First-principles data

| formula | symmetry | case | theory | remark | semilocal EA [eV] | E$_{vac}$ − E$_{VBM}$ (semilocal DFT) [eV] |
|---|---|---|---|---|---|---|
| wadsleyite (Mg$_2$SiO$_4$) | No. 74 | (001)-oriented surface | r2SCAN+rVV10 | about 0.3 eV less on a face of like energy | 1.76 | 7.34 |
| Cd$_4$Te$_2$SeS | No. 121 | (110)-oriented surface | r2SCAN+rVV10 | - | 4.76 | 5.69 |
| defect chalcopyrite HgGa2Se4 | I-4 | (100) surface | r2SCAN+rVV10 | about 0.3 eV less on a face of like energy | 5.15 | 6.45 |
| hexagonal InGaO$_3$ | No. 194 | (10-10)-oriented surface | r2SCAN+rVV10 | - | 4.38 | 6.61 |
| Pd4Te3Br4 | P-1 | (011) surface | r2SCAN+rVV10 | - | 5.20 | 5.96 |
| AcGaO$_3$ | No. 221 | (110)-oriented surface | r2SCAN+rVV10 | about 1.2 eV less on a face of like energy | 2.68 | 6.68 |
| Bi$_3$AlO$_6$ | No. 36 | (110)-oriented surface | r2SCAN+rVV10 | the crystal distorts in a learned potential | 2.81 | 5.70 |
| Tl$_5$Hg$_2$I$_4$Br$_5$ | No. 140 | (001)-oriented surface | r2SCAN+rVV10 | - | 3.42 | 5.74 |